DFT results

Within r²SCAN + SOC, Au1 P1 (space group No. 74) (remark: The undoped crystal's own electrons and holes change the coefficient by 10 μV/K or more up to 10¹⁸ per cm³ at 600 K and up to 10¹⁹ at 900 K, and the second set's often at heavier doping and lower temperature too. Those values hang on the gap, and on giving electrons and holes the same relaxation time. r2SCAN usually makes a gap too narrow. HSE06 gives these bands a gap of 1.19 eV) is found to have an intrinsic Seebeck coefficient along the a axis at 600 K of -85 μV K⁻¹, an intrinsic Seebeck coefficient along the a axis at 900 K of -59 μV K⁻¹, an undoped b-axis Seebeck coefficient at 600 K of -561 μV K⁻¹, an undoped b-axis Seebeck coefficient at 900 K of -387 μV K⁻¹, a thermopower S (undoped, c direction, 600 K) of -326 μV K⁻¹ and a thermopower S (undoped, c direction, 900 K) of -236 μV K⁻¹.